Within HSE06+D3(BJ)//r²SCAN+rVV10, In/H/Ge(100)-(2×1) (single In adatom, one H per dimer atom) (remark: the same calculation in r2SCAN+rVV10 missed its lab check on metal adatoms; may depend on the cell and k-mesh) is found to have an adatom adsorption energy, E_ads = E(slab+atom) − E(slab) − E(atom) of -1.195 eV.
Within transition-state theory on r²SCAN+rVV10, an adsorbed Ag monomer on ML 1T-ZrS2 (remark: this method missed its lab check on barriers; may depend on the cell and k-mesh; only a scale, as the barrier is under 3 kT) is found to have an adatom hop rate per path along the easy diffusion direction at 400 °C of 9.8e+10 s⁻¹.
Within LC-ωPBE-D3(BJ)/SMD//B3LYP-D4, the aqueous reaction of HF plus H3O⁺ with B(OH)2-OSi(OH)3 (a cluster representing borosilicate glass) that breaks the B-O bond (3 further explicit H2O molecules, [etchant] 1 M, preassociated, second alternative path, associative pathway) (remark: this method missed its lab check) is found to have a free energy of activation ΔG_act (25 °C, max. rise from reactants or any prior minimum) of 50.6 kJ/mol.
The band of the rock of CH3 bonded to Si (mixed with the antisymmetric Si-C stretch of CH3 bonded to Si; the 3rd highest in wavenumber of 3 such; 2 modes per cell) at the reacting site after the step SiMe3(NMe2) → SiMe3* + NMe2* on bare α-quartz SiO2(0001), closed by siloxane bridges (simulation cell of 1.4 nm²) was studied in rev-vdW-DF2 (remark: not checked against measurements; the product may have lower forms), where its infrared intensity I_⊥ (per cell, field perpendicular to the surface plane) equals 13 km/mol.
Within rev-vdW-DF2, the SiH2CH3–H bond-breaking step SiH3CH3* → SiH2CH3* + H* on Si-terminated CoSi2(111) with 6.3 CH2CHCH2 nm⁻² preadsorbed (A = 1.12 nm²) (remark: this method missed its lab check on clean surfaces' barriers; the surface itself rearranges; the search may have missed a lower arrangement of the layer; no saddle was found on the path; it binds differently on the clean surface) is found to have a change in energy of the proposed path's highest point on going from the clean to the covered surface, both measured from the gas of 1.70 eV.
An O atom (bonded to 2 Ga and 1 Zn at 1.85 to 1.98 Å) in amorphous In-Ga-Zn oxide (In:Ga:Zn = 2:3:1) (defect-free, quenched sample 4) was studied in HSE06 on r²SCAN geometries (remark: such values missed their lab check; a learned potential made the glass), where its ¹⁷O NMR quadrupolar coupling parameter C_Q equals 5.97 MHz.
An ordered monolayer of the carboxylic acid C7HF5O2 (R-COOH → RCOO* + ½ H2, R = pentafluorophenyl) on clean Ni(111) (2.75 molecules/nm², 1 per cell) was studied in optB88-vdW on rev-vdW-DF2 geometries (remark: not checked against measurements; uncertain by about 0.2 μB), where its change in spin moment of the ferromagnetic slab upon adsorption equals 0.0 μB per molecule.
the aqueous Sn(OH)3-OSn(OH)3 + OH⁻ reaction (Sn–O cleavage, SnO2 cluster model) (4 more waters included explicitly, 1 mol dm⁻³ etchant, proceeds by hydrolysis) was studied in ωB97M-V/C-PCM//B3LYP-D4 (remark: this method missed its lab check; the metal has fewer neighbors than in many solids, so may react far more easily than its film; the metal may hold too few waters; ωB97M-V's barriers on metals are below measured ones; forms with a further bridge, which can be much lower, were left out), where its lg(k/s⁻¹) per bond from Eyring theory at 25 °C and c(etchant) = 1 mol/L equals 4.1.
Within LAK + defect scattering theory, a pair made of the C interstitial and a monovacancy in Au (space group Fm-3m) is found to have a residual resistivity per atomic percent in the dilute limit of 10.7 μΩ cm per at.%.
Within PBEsol on HSE06 geometries, Co incorporated on the Ga sublattice in α-GaN (charge +1, spin 5/2, about C3v symmetry, nucleus: Ga with 4 N at 1.94 to 1.96 Å, 5.2 Å from the atom with the most spin) is found to have a ⁶⁹Ga quadrupolar coupling constant C_Q of 4.75 MHz and a spin-up minus spin-down electron count in the atom's Voronoi cell of -0.001 electrons.
Within vdW-DF2, aniline adsorbed on bare tetragonal W2N(001), of the β-Mo2N type (coverage 0.68 × 10¹⁴ cm⁻², molecular state) (remark: the surface is metastable, as it has a lower form) is found to have a shortest bond length between an C atom of the adsorbate and an W atom of the surface of 2.33 Å.
Within RPBE at r²SCAN's lattice, a pair made of P incorporated on the Si sublattice and the N interstitial in 4H-SiC (4H polytype, +1 charge state, C1 symmetry) is found to have a length of the defect's N-C bond of 1.367 Å and an interatomic distance d_P–C from the defect P, averaged over 3 adjacent C atoms of 1.778 Å.
Within rev-vdW-DF2, an ordered monolayer of the sulfonic acid C6H6O3S (R-SO3H → RSO3* + ½ H2, R = phenyl) on clean Ag(111) (3.47 molecules/nm², 1 per cell) is found to have an average number of bonds to the surface of 3 per molecule and an average adsorbate–substrate bond length d(O–Ag) of 2.35 Å.
Within harmonic transition-state theory on optB88-vdW//rev-vdW-DF2, the reaction Ti(N(CH3)2)3(Cp)* → Ti(N(CH3)2)3* + (Cp)* on N/Ti-terminated TiN(100) (remark: the same calculation in rev-vdW-DF2 missed its lab check on barriers; the saddle is mainly another motion than the bond's breaking) is found to have a log10(k_1/s⁻¹), forward step, T = 200 °C of 7.6, a log10(k_1/s⁻¹), forward step, T = 300 °C of 8.7, a log10(k_1/s⁻¹), forward step, T = 400 °C of 9.4, a log10 of the backward rate constant in site⁻¹ s⁻¹ at 300 °C and unit coverages of -5.0 and a log10 of the probability of reaction per surface impingement from the gas at 300 °C of -1.9.
the cyclo[CH2CH2CH2CH2CH]* → cyclo[CH2CH2CH2CHCH]* + H* step on C54-TiSi2(131) (Si/Ti termination, axes a < b < c) was studied in rev-vdW-DF2 (remark: not checked against measurements), where its reaction energy relative to isolated adsorbed species, without coadsorbate interactions equals 0.27 eV.
Within r²SCAN+rVV10, a surface O atom (bonded to 3 Ru, and to Ru of the adsorbate; 0.1 Å above the adsorbate-free surface's top heavy atom) beside reacted (benzene)(1,3-cyclohexadiene)ruthenium (split into C6H8Ru (on O and Ru) and C6H6 (with no bond to the surface)) on Ru(0001) with one hcp-bound O atom per four top-layer Ru atoms (2×2 periodicity) (0.99 nm⁻² coverage) (remark: other products may be lower) is found to have a length of the shortest oxygen–ruthenium bond of 2.03 Å, a longest O–Ru bond length of 2.16 Å and an O–Ru bond length to the adsorbate of 2.10 Å.